{"formula": "H interstitial in amorphous In-Sn-O (In:Sn = 9:1)", "case": "mean over samples", "xc": "HISS + transition-state theory with r2SCAN prefactors", "remark": "a learned potential made the glass; the activation energy is too high, to judge by measurements on In-Ga-Zn oxides", "log10 D (cm²/s) at 100 °C, E_F at the CBM, with trapping in charge state -1": -18.2, "log10 D (cm²/s) at 200 °C, E_F at the CBM, with trapping in charge state -1": -14.6, "log10 D (cm²/s) at 300 °C, E_F at the CBM, with trapping in charge state -1": -12.2, "log10 D (cm²/s) at 400 °C, E_F at the CBM, with trapping in charge state -1": -10.6}
{"formula": "H interstitial in amorphous In-Si-O (In:Si = 14:1)", "case": "structure 6, 152 atoms per cell", "xc": "HISS + transition-state theory with r2SCAN prefactors", "remark": "a learned potential made the glass; the activation energy is too high, to judge by measurements on In-Ga-Zn oxides", "log10 D (cm²/s) at 100 °C, q = +1": -20.8, "log10 D (cm²/s) at 200 °C, q = +1": -16.3, "log10 D (cm²/s) at 300 °C, q = +1": -13.5, "log10 D (cm²/s) at 400 °C, q = +1": -11.6}
{"formula": "H interstitial in amorphous Sn-Zn-O (Sn:Zn = 1:1)", "case": "structure 5, 155 atoms per cell", "xc": "HISS + transition-state theory with r2SCAN prefactors", "remark": "a learned potential made the glass; the activation energy is too high, to judge by measurements on In-Ga-Zn oxides", "log10 D (cm²/s) at 100 °C, q = +1": -18.3, "log10 D (cm²/s) at 200 °C, q = +1": -14.7, "log10 D (cm²/s) at 300 °C, q = +1": -12.4, "log10 D (cm²/s) at 400 °C, q = +1": -10.8}
{"formula": "a-In2O3 containing one V_O", "case": "mean over samples", "xc": "HSE06 + transition-state theory with r2SCAN prefactors", "remark": "a learned potential made the glass; not checked against measurements; some of HISS's saddles weren't converged", "log10 D (cm²/s) at 100 °C, E_F at the CBM, with trapping in charge state 0": -17.4, "log10 D (cm²/s) at 200 °C, E_F at the CBM, with trapping in charge state 0": -13.9}
{"formula": "interstitial H in amorphous In-Ga-Zn oxide (In:Ga:Zn = 1:1:4)", "case": "156-atom sample no. 2", "xc": "HSE06 + transition-state theory with r2SCAN prefactors", "remark": "a learned potential made the glass; the activation energy is too high, to judge by measurements", "log10 D (cm²/s) at 100 °C, q = +1": -17.1, "log10 D (cm²/s) at 200 °C, q = +1": -13.8, "log10 D (cm²/s) at 300 °C, q = +1": -11.7}
{"formula": "interstitial hydrogen in amorphous indium gallium zinc oxide (In:Ga:Zn = 2:1:2)", "case": "structure 2, 161 atoms per cell", "xc": "HSE06 (relaxed in HSE06) + transition-state theory with r2SCAN prefactors", "remark": "a learned potential made the glass; the activation energy is too high, to judge by measurements", "log10 D (cm²/s) at 100 °C, q = +1": -20.4, "log10 D (cm²/s) at 200 °C, q = +1": -16.2, "log10 D (cm²/s) at 300 °C, q = +1": -13.5, "log10 D (cm²/s) at 400 °C, q = +1": -11.6}
{"formula": "interstitial hydrogen in amorphous indium aluminum zinc oxide (In:Al:Zn = 3:1:2)", "case": "structure 1, 154 atoms per cell", "xc": "HSE06 (relaxed in HSE06) + transition-state theory with r2SCAN prefactors", "remark": "a learned potential made the glass; the activation energy is too high, to judge by measurements on In-Ga-Zn oxides", "log10 D (cm²/s) at 100 °C, q = +1": -18.3, "log10 D (cm²/s) at 200 °C, q = +1": -14.7, "log10 D (cm²/s) at 300 °C, q = +1": -12.4, "log10 D (cm²/s) at 400 °C, q = +1": -10.8}
{"formula": "interstitial hydrogen in amorphous indium gallium zinc oxide (In:Ga:Zn = 5:1:3)", "case": "structure 5, 168 atoms per cell", "xc": "HSE06 + transition-state theory with r2SCAN prefactors", "remark": "a learned potential made the glass; the activation energy is too high, to judge by measurements", "log10 D (cm²/s) at 100 °C, q = +1": -21.6, "log10 D (cm²/s) at 200 °C, q = +1": -17.1, "log10 D (cm²/s) at 300 °C, q = +1": -14.1, "log10 D (cm²/s) at 400 °C, q = +1": -12.0}